Task: estimate the r2SCAN result for Li$_2$Mg$_5$Ni$_3$O$_{10}$ [P$\bar{1}$].
Answer: calculated smallest direct band-gap energy E$_g$,dir 1.06 eV